Computed values

amorphous InGaZnO4, O atom (bonded to 1 Ga and 2 Zn; 3.81 Å from the defect) at an O vacancy (charge 0; the missing O was bonded to 2 In and 1 Zn; nearest metals In at 1.7 Å, In at 2.0 Å, Zn at 2.6 Å, Ga at 3.4 Å and Ga at 3.7 Å) | r2SCAN meta-GGA (remark: not checked against measurements; a learned potential made the glass; with the core hole its sign may differ) | initial-state oxygen 1s core-electron binding energy minus its mean value in the film without defects: 0.58 eV | O 1s binding energy shift without final-state effects, relative to the same atom in the absence of the defect: 0.34 eV